DFT results

Compound & Space group & Theory & Electron-phonon coupling λ with 0.1 electrons per atom in r2SCAN & Logarithmic mean energy of the phonons that couple with 0.1 electrons per atom in r2SCAN [meV] & Superconducting temperature by anisotropic theory with 0.1 electrons per atom in r2SCAN [K] & Superconducting temperature with 0.1 electrons per atom in r2SCAN [K] \\
\hline
AlLa3S6 & No. 36 & r2SCAN meta-GGA & 0.30 & 13.7 & 0.0 & 0.0 \\